First-principles data

Calculations on the gas-phase formation of Ti(NH2)4 and HF from Ti(NH2)3F and NH3 by protonolysis with ωB97X-D3(BJ) yield a new Ti–N bond length in the first product of 1.89 angstrom, a Mayer bond order (MBO) of the newly formed Ti–N bond in the first product of 1.06, a Hirshfeld charge of Ti in the first product of 0.58 e, a new H–F bond length in the second product of 0.93 angstrom and a MBO(H–F) for the new bond in the second product of 0.97.